* Ba3CaP2Br2 in Cm: derived from HSE06, and from the study of self-trapping (r2SCAN, with the carrier's self-interaction removed), with any spin-orbit correction calculated E_g (incl. any SOC shift) − STH level depth 1.31 eV
* LiAsO3 in R3c: derived from HSE06, and from the study of self-trapping (r2SCAN, with the carrier's self-interaction removed), with any spin-orbit correction calculated E_g (incl. any SOC shift) − STH level depth 1.88 eV
* Al2SnO5 in C2/c: derived from HSE06, and from the study of self-trapping (r2SCAN+rVV10, with the carrier's self-interaction removed), with any spin-orbit correction calculated E_g (incl. any SOC shift) − STH level depth 2.98 eV
* clinopyroxene CaZnGe2O6 in C2/c: derived from HSE06, and from the study of self-trapping (r2SCAN, with the carrier's self-interaction removed), with any spin-orbit correction calculated E_g (incl. any SOC shift) − STH level depth 3.33 eV